Simulation summary

We ran r2SCAN+rVV10 on a neutral Se vacancy defect (site 3 of 3) in ordered MoS0.25Se0.75Te in Pm, No. 6 (24-atom cell) (remark: doubtful) and found that its M_tot per cell is 0.124 μB and its largest local magnetic moment (spin contribution) is 0.141 μB.
We ran PBEsol on N incorporated on the O sublattice (site 2 of 4) in ZrSi3O8 in C2, No. 5 (1 in 16) and found that its M_tot per cell is 1 μB and its largest local magnetic moment (spin contribution) is 0.504 μB.
When neutral antisite Ga on the P sublattice (site 3 of 4) in ordered Ga0.4Al0.6P0.8As0.2 in Cm, No. 8 (30-atom cell) is calculated with PBEsol (remark: doubtful: the moment doesn't fit the electron count, so bands are partly filled on this k-mesh), the M_tot per cell is 0.976 μB and the largest local magnetic moment (spin contribution) is 0.173 μB.
We ran PBEsol on Ti substituting for Sc (site 2 of 2) in Sc2InAlO6 in R3 (1 in 8) and found that its M_tot per cell is 0.926 μB and its largest local magnetic moment (spin contribution) is 0.618 μB.
We ran PBE on a neutral B vacancy defect in wurtzite boron nitride (36-atom cell) (remark: doubtful: the moment doesn't fit the electron count, so bands are partly filled on this k-mesh) and found that its M_tot per cell is 1.875 μB and its largest local magnetic moment (spin contribution) is 0.437 μB.
When a neutral H interstitial in HfZrTi2S8 in P3m1 (36-atom cell) is calculated with PBE+D3(BJ) (remark: doubtful: the moment doesn't fit the electron count, so bands are partly filled on this k-mesh), the M_tot per cell is 0.624 μB and the largest local magnetic moment (spin contribution) is 0.138 μB.
We ran PBE on S incorporated on the Cl sublattice in CsLaAsCl in R3m, No. 160 (1 in 7) (remark: doubtful: the moment doesn't fit the electron count, so bands are partly filled on this k-mesh) and found that its M_tot per cell is 0.895 μB and its largest local magnetic moment (spin contribution) is 0.047 μB.
When Ge incorporated on the P sublattice (next to 1 Al and 3 In) in In2AlP3 in P3m1, No. 156 (1 in 12) is calculated with RPBE (remark: doubtful: the moment doesn't fit the electron count, so bands are partly filled on this k-mesh), the M_tot per cell is 0.556 μB and the largest local magnetic moment (spin contribution) is 0.205 μB.
When Te substituting for Br in wurtzite AgBr in P63mc (1 in 24) is calculated with PBE+D4, the M_tot per cell is 1 μB and the largest local magnetic moment (spin contribution) is 0.195 μB.
We ran PBE on Mn substituting for Si in Ge7Si in P3m1 (1 in 4) (remark: doubtful: the moment doesn't fit the electron count, so bands are partly filled on this k-mesh) and found that its M_tot per cell is 3.238 μB and its largest local magnetic moment (spin contribution) is 3.694 μB.
When a neutral Sn vacancy defect (site 1 of 2) in CuInSn2P4 in I-4, No. 82 (32-atom cell) is calculated with LDA, the M_tot per cell is 0.015 μB and the largest local magnetic moment (spin contribution) is 0.001 μB.
When a neutral Zn vacancy defect (site 1 of 2) in Mg3CdZn2O6 in P3m1, No. 156 (36-atom cell) is calculated with PBE (remark: doubtful: the moment doesn't fit the electron count, so bands are partly filled on this k-mesh), the M_tot per cell is 1.886 μB and the largest local magnetic moment (spin contribution) is 0.354 μB.
We ran PBEsol on vanadium incorporated on the Zr sublattice (8-fold site) in Zr3GeO8 in I-42m, No. 121 (1 in 6) (remark: doubtful) and found that its M_tot per cell is 1 μB.
We ran LDA on Pb incorporated on the Ga sublattice in GaAl5N6 in R3, No. 146 (1 in 4) and found that its M_tot per cell is 0.926 μB and its largest local magnetic moment (spin contribution) is 0.167 μB.
We ran PBE+D3(BJ) on Ga incorporated on the Si sublattice (site 2 of 4) in ordered Sn0.2Si0.8C in R3m, No. 160 (1 in 12) (remark: doubtful) and found that its M_tot per cell is 0.001 μB and its largest local magnetic moment (spin contribution) is 0.000 μB.
We ran PBE on B incorporated on the Si sublattice (site 3 of 4) in SiO2 (silicon(IV) oxide) in P1, No. 1 (1 in 8) and found that its M_tot per cell is 1 μB and its largest local magnetic moment (spin contribution) is 0.308 μB.